Computed values

| formula | system | theory | remark | result |
|---|---|---|---|---|
| Si(100)-(2×1), with one H on each dimer atom, carrying the product of Si-H* + Ru(C6H6)(chd) → Si-Ru(C6H6)(chd·H)* | reaction Ru(C6H6)(chd·H)* + H2 → RuH(C6H6)* + chd·H2, in-plane cell area 1.18 nm² | HSE06-D3(BJ)//r²SCAN+rVV10 | not checked against measurements | reaction energy (from the separated reactants to the separated products) -0.61 eV |
| SiOCH, modeled as methylated amorphous SiO2 with 2.8 Si-CH3 and 1.4 OH per nm² | reaction Ru(PhEt)(Et-chd) → Ru(PhEt)* + Et-chd (Ru(PhEt)(Et-chd) = (1-ethyl-1,4-cyclohexadiene)(ethylbenzene)ruthenium) at a full inhibitor layer of (dimethylamino)trimethylsilane (bound by SiMe3(NMe2) + H* → SiC3H9* + C2H7N; 0.7 per nm²), A = 1.45 nm², P = 10 Pa | transition-state theory on rev-vdW-DF2//r²SCAN+rVV10 | not checked against measurements; crowded by its periodic images; no saddle was found; one patch of a glass that a learned potential made; the products lie above the transition state; the slab may have a lower form; with estimated vibrations | log10 of the net rate per site in s⁻¹, ignoring competing reactions (150 °C) -35.4; log10 of the net rate per site in s⁻¹, ignoring competing reactions (250 °C) -27.8; log10 of the net rate per site in s⁻¹, ignoring competing reactions (350 °C) -22.7 |
| bare Ru(0001) | reaction C7H18NSi* + H2 → SiMe3(NEt2) + H* at a full inhibitor layer of (diethylamino)trimethylsilane (bound by SiMe3(NEt2) → SiC7H18N* + ½ H2; 1.9 per nm²), 1.57 nm² cell, gas at 10 Pa | transition-state theory on r²SCAN+rVV10 | this method missed its lab check on layers' densities and losses; includes a rearrangement of the surface; the adsorbed molecule has a nearly broken bond; the saddle covers only part of the step | Arrhenius activation energy of the reaction from the adsorbed state (250 °C) 0.03 eV; log10 of the prefactor of the reaction from the adsorbed state in s⁻¹ (250 °C) 13.1; log10 of the rate constant of the reaction from the adsorbed state in s⁻¹ (250 °C) 12.8 |
| MoOCl4-reacted AlN(0001) (N-H* → N-MoOCl3*, HCl byproduct) with an initial termination of NH2 on 3/4 and NH3 on 1/4 of the top Al sites | H2 adsorbed, in-plane cell area 1.00 nm² | transition-state theory on optB88-vdW//r²SCAN+rVV10 | not checked against measurements; the polar slab has an unscreened field; the precursor's own reaction is doubtful | Arrhenius activation energy of molecular desorption (250 °C) 0.05 eV |
| hydroxylated monoclinic HfO2(-111) surface with 2.3 terminal and 2.3 bridging OH groups per nm² | reaction C4H9S* → C4H8 + S* + H* at a full inhibitor layer of butanethiol (bound by BuSH + OH* → C4H9S* + H2O; 3.8 per nm²), in-plane cell area 1.31 nm² | transition-state theory on ωB97M-V//r²SCAN+rVV10 | r2SCAN+rVV10 missed its lab check on layers' densities and losses; the loss may only thin the layer; with estimated vibrations | log10 of the net rate per site in s⁻¹, ignoring competing reactions (150 °C) -22.3; log10 of the net rate per site in s⁻¹, ignoring competing reactions (250 °C) -15.5; log10 of the net rate per site in s⁻¹, ignoring competing reactions (350 °C) -10.9; log10 of the net rate per site in s⁻¹, ignoring competing reactions (450 °C) -7.6 |
| Co native oxide surface model: wurtzite CoO(0001), 5.7 OH/nm², all bridging | reaction Ru(EtCp)2 → C14H17Ru* + H* (by C-H scission, and then H2O leaves to the gas; Ru(EtCp)2 = bis(ethylcyclopentadienyl)ruthenium) at a full inhibitor layer of (dimethylamino)trimethylsilane (bound by SiMe3(NMe2) + H* → SiC3H9* + C2H7N; 2.8 per nm²), in-plane cell area 1.40 nm² | r²SCAN+rVV10 | not checked against measurements; from a constrained structure, not a true saddle; the highest top is that of the by-product's leaving; the true top may be higher | transition-state energy (relative to the separated reactants) 2.40 eV; activation barrier (from the adsorbed state) 3.00 eV; energy of an earlier top, at which the bonds change (relative to the separated reactants) 1.87 eV |
| disordered RuO2 layer on Ru(0001), with 3.8 OH per nm² (a model of ruthenium's native oxide), carrying the product of WF6 → WF5* + F* (with further changes of bonds) | H2 adsorbed, in-plane cell area 1.57 nm² | r²SCAN+rVV10 | one patch of a glass that a learned potential made; the precursor's own reaction is doubtful | change in the cell's dipole moment on adsorption (positive if its positive end points outward) 0.00 e Å; change in work function on adsorption 0.00 eV; zero-point correction to the adsorption energy 0.06 eV; harmonic entropy of adsorption (250 °C, 1 bar) -79 J/(mol K) |
| hydroxylated hexagonal La2O3(0001) (10.0 OH/nm²) | tetrakis(dimethylamido)hafnium adsorbed on a full inhibitor layer of butanethiol (bound by BuSH + OH* → C4H9S* + H2O; 5.8 per nm²), A = 1.20 nm², P = 10 Pa | transition-state theory on rev-vdW-DF2//r²SCAN+rVV10 | not checked against measurements; the slab has a lower form; the surface has many forms, and lower ones may exist; with estimated vibrations | log10 of the equilibrium fractional coverage by the intact molecule, ignoring reactions (250 °C) -10.8 |
| clean (100)-oriented TiN surface | reaction Ru(cymene)(chd) → Ru(chd)* + cymene* (Ru(cymene)(chd) = (1,3-cyclohexadiene)(p-cymene)ruthenium) at a full inhibitor layer of acetic acid (bound by AcOH → C2H3O2* + ½ H2; 5.6 per nm²), A = 1.78 nm², P = 10 Pa | transition-state theory on optB88-vdW//r²SCAN+rVV10 | not checked against measurements; a surface atom is drawn up, over an unknown barrier; from a constrained structure, not a true saddle; its electronic state is in doubt; the inhibitors move aside, over an unknown barrier; with estimated vibrations | log10 of the rate constant of the reaction from the adsorbed state in s⁻¹ (250 °C) -46.0 |
| amorphous Ta2O5 with 4.7 OH per nm² after the reaction O-H* + MoCp2H2 → O-MoH(C5H5)2* + H2 | H2 adsorbed, in-plane cell area 1.27 nm² | rev-vdW-DF2//r²SCAN+rVV10 | not checked against measurements; one patch of a glass that a learned potential made; the precursor's own reaction is doubtful; the slab has a lower form | molecular adsorption energy (negative if bound) -0.06 eV |
| amorphous WO3 with 4.1 OH per nm² (a model of tungsten's native oxide), carrying the product of O-H* + RuCp2 → O-Ru(C5H5)* + CpH | reaction Ru(C5H5)* + H2 → RuH(C5H5)* + H* (with that H on an atom that held the fragment), in-plane cell area 1.46 nm² | rev-vdW-DF2//r²SCAN+rVV10 | not checked against measurements; one patch of a glass that a learned potential made; the path was followed in a higher electronic state; the precursor's own reaction is doubtful | activation barrier (from the adsorbed state) 1.15 eV; transition-state energy (relative to the separated reactants) 1.07 eV; reaction energy (from the separated reactants to the adsorbed products) 0.80 eV |
| W(110) (clean surface) | WF6 adsorbed on a full inhibitor layer of (dimethylamino)trimethylsilane (bound by SiMe3(NMe2) → SiC5H14N* + ½ H2; 2.0 per nm²), in-plane cell area 1.48 nm² | r²SCAN+rVV10 | it binds more strongly between the inhibitors; the adsorbed precursor is ionized, so this holds only at about one per cell | shortest distance from the molecule's F to an inhibitor's H 2.39 Å; height of the precursor's W above the undisturbed layer's top heavy atom 1.3 Å; net Bader charge of the adsorbed molecule -0.70 e |
| hydroxylated m-ZrO2(-111) surface (4.5 bridging OH/nm²) | tetrakis(dimethylamido)zirconium adsorbed on a full inhibitor layer of acetylacetone (enol) (bound by Hacac + OH* → C5H7O2* + H2O; 3.0 per nm²), in-plane cell area 1.33 nm² | ωB97M-V//r²SCAN+rVV10 | not checked against measurements | molecular adsorption energy (negative if bound) -0.76 eV |
| Cl-covered Si0.5Ge0.5(100)-(2×1) in which both atoms of every dimer carry one Cl each | GeCl4 adsorbed, in-plane cell area 1.22 nm² | r²SCAN+rVV10 | not checked against measurements; one random arrangement of the alloy | molecular adsorption energy (negative if bound) -0.30 eV |
| a-Al2O3 slab with 7.2 surface OH per nm² | MoCl5 adsorbed on a full inhibitor layer of pinacolborane (bound by HBpin + H* → BC6H12O2* + H2; 2.7 per nm²), less one molecule per cell,, in-plane cell area 1.11 nm² | optB88-vdW//r²SCAN+rVV10 | not checked against measurements; includes a rearrangement of the surface; one patch of a glass that a learned potential made; the slab has a lower form | molecular adsorption energy (negative if bound) -1.40 eV |
| bare Cu(111) | (cyclopentadienyl)tris(dimethylamido)hafnium adsorbed on a full inhibitor layer of (dimethylamino)dimethyl(octyl)silane (bound by SiMe2(nOct)(NMe2) → SiC12H28N* + ½ H2; 1.3 per nm²), less one molecule per cell,, 1.48 nm² cell | transition-state theory on r²SCAN+rVV10 | not checked against measurements; with estimated vibrations | Arrhenius activation energy of molecular desorption (250 °C) 1.31 eV; log10 of the prefactor of molecular desorption in s⁻¹ (250 °C) 19.1; log10 of the rate constant of molecular desorption in s⁻¹ (150 °C) 3.4; log10 of the rate constant of molecular desorption in s⁻¹ (250 °C) 6.5; log10 of the rate constant of molecular desorption in s⁻¹ (350 °C) 8.5 |
| amorphous Si3N4 with 4.3 NH2 and 4.3 NH per nm², carrying the product of N-H* + Ru(dmpd)2 → N-Ru(dmpd)* + Hdmpd | reaction Ru(dmpd)* + H2 → RuH(dmpd)* + H* (with that H on an atom that held the fragment), 1.16 nm² cell, gas at 10 Pa | transition-state theory on ωB97M-V//r²SCAN+rVV10 | not checked against measurements; its edge-sharing tetrahedra may be unusually reactive; one patch of a glass that a learned potential made; the precursor's own reaction is doubtful; the product can fall back, so it assumes a further step that takes 1 s; the slab has a lower form | log10 of the net rate per site in s⁻¹, ignoring competing reactions (150 °C) -6.4; log10 of the net rate per site in s⁻¹, ignoring competing reactions (250 °C) -7.2; log10 of the net rate per site in s⁻¹, ignoring competing reactions (350 °C) -7.8; log10 of the net rate per site in s⁻¹, ignoring competing reactions (450 °C) -8.2 |
| Co(0001) (clean surface) | reaction HfCl4 → HfCl3* + Cl* at a full inhibitor layer of butylphosphonic acid (bound by BuPO3H2 → PC4H10O3* + ½ H2; 5.4 per nm²), less one molecule per cell,, in-plane cell area 1.47 nm² | rev-vdW-DF2//r²SCAN+rVV10 | not checked against measurements; the inhibitors move aside, over an unknown barrier | reaction energy (from the separated reactants to the adsorbed products) -0.59 eV |
| native oxide of molybdenum, modeled as amorphous MoO3 with 4.1 OH per nm² | reaction O-H* + Ru(EtCp)2 → O-Ru(EtCp)* + EtCpH (Ru(EtCp)2 = bis(ethylcyclopentadienyl)ruthenium) at a full inhibitor layer of aniline (bound by aniline + OH* → C6H6N* + H2O; 2.7 per nm²), A = 1.46 nm², P = 10 Pa | transition-state theory on optB88-vdW//r²SCAN+rVV10 | not checked against measurements; a higher saddle may lie on the way; a surface atom is drawn up, over an unknown barrier; no saddle was found; one patch of a glass that a learned potential made; the products lie above the transition state; with estimated vibrations | log10 of the net rate per site in s⁻¹, ignoring competing reactions (150 °C) -11.0; log10 of the net rate per site in s⁻¹, ignoring competing reactions (250 °C) -7.8; log10 of the net rate per site in s⁻¹, ignoring competing reactions (350 °C) -5.9 |
| bare Ru(0001) versus α-cristobalite SiO2(101) with 4.9 single silanols per nm² | initial uptake of tricarbonyl(trimethylenemethane)ruthenium with no inhibitor, 10 Pa precursor partial pressure | transition-state theory on optB88-vdW//r²SCAN+rVV10 (no better than guessing on published processes) | r2SCAN+rVV10 missed its lab check on sticking probabilities; first steps on ideal surfaces, not a film's selectivity; the limits are for a further step that takes 1 s or no time; this approach missed its lab check on selectivity; uptake on Ru(0001) may be too high; uptake on hydroxylated cristobalite may be too low | lower limit of log10 of the uptake rate on Ru(0001) over that on hydroxylated cristobalite (250 °C) 9.2; lower limit of log10 of the uptake rate on Ru(0001) over that on hydroxylated cristobalite (350 °C) 8.5; upper limit of log10 of the uptake rate on Ru(0001) over that on hydroxylated cristobalite (250 °C) 11.1; upper limit of log10 of the uptake rate on Ru(0001) over that on hydroxylated cristobalite (350 °C) 11.9 |
| bare c-TaN(100) (distorted) | reaction HfCp2Cl2 → Hf(C5H5)Cl2* + C5H5* (HfCp2Cl2 = dichlorobis(cyclopentadienyl)hafnium), A = 1.54 nm², P = 10 Pa | transition-state theory on optB88-vdW//r²SCAN+rVV10 | r2SCAN+rVV10 missed its lab check on sticking probabilities; a higher saddle may lie on the way; a structure isn't fully relaxed; its electronic state is in doubt; the ideal slab's distortion is peculiar to this cell; the product can fall back, so it assumes a further step that takes 1 s; the saddle covers only part of the step; with estimated vibrations | log10 of the net rate per site in s⁻¹, ignoring competing reactions (150 °C) 3.6; log10 of the net rate per site in s⁻¹, ignoring competing reactions (250 °C) 3.1; log10 of the net rate per site in s⁻¹, ignoring competing reactions (350 °C) 2.6; log10 of the net rate per site in s⁻¹, ignoring competing reactions (450 °C) 2.2 |